At the DFT-r2SCAN level, Sr3O2 in Cmcm shows a calculated Eg of 0.00 eV. According to DFT-r2SCAN, TaMoC in C2/m has a volume per atom of 13.2 Å3/atom.